First-principles data

RPA@r2SCAN predicts that LiTaO2 (P63/mmc) has a formation energy per atom of -2.6 eV/atom.